crystal  symmetry  system  functional  result  observed
Ir3Pd3Pt4H2  R-3m  -  r²SCAN, from the optical spectrum  plasma energy of the free electrons 6.48 eV  -
Al2ZnO4 spinel  -  -  r²SCAN  formation energy -2.90 eV per atom  formation enthalpy -2071.1 kJ/mol (cubic, 298 K)
ordered Mg0.5Zn0.5Te  I-42d  -  r²SCAN+rVV10  hole mass in the heaviest direction 0.71 mₑ; holes' distance to the next band at their edge 0.02 eV; electrons' least distance to the next band, among the states near their edge 0.28 eV; holes' least distance to the next band, among the states near their edge 0.00 eV  -
IF7  Pmn21  -  r²SCAN+rVV10  frequency of the strongest Raman line 619 cm⁻¹; scattering efficiency of the strongest Raman line above 50 cm⁻¹ 105.8 10⁻⁹ per cm and steradian; scattering efficiency of all the Raman lines above 50 cm⁻¹, longitudinal ones aside 300.1 10⁻⁹ per cm and steradian; share of the strongest Raman line in the area of all above 50 cm⁻¹, longitudinal ones aside 35 %; highest vibration at Γ, without the longitudinal shift 713 cm⁻¹  -
Rh6Mg5As6  Im-3m  -  r²SCAN  formation energy -0.67 eV per atom  -
La2AcTl  P4/mmm  -  GGA-PBEsol  logarithmic mean energy of the phonons that couple 6.5 meV; London penetration depth without defects 77 nm; coherence length without defects 17 nm; spread of the superconducting gap over the Fermi surface 23 %; product of λ and the phonons' mean square energy 87 meV²  -
CsPdTlAs2  Cmcm  temperature: 300  Boltzmann equation in r²SCAN+rVV10  mean lattice thermal conductivity at 300 K by the Boltzmann equation in r2SCAN 0.50 W/(m K); lattice thermal conductivity in its worst direction at 300 K by the Boltzmann equation in r2SCAN 0.45 W/(m K); ratio of the best direction's lattice thermal conductivity to the worst's at 300 K by the Boltzmann equation in r2SCAN 1.36  -
AcCl3  P6_3/m  -  time-dependent LDA  main peak of electron energy loss by TDDFT 24.7 eV  -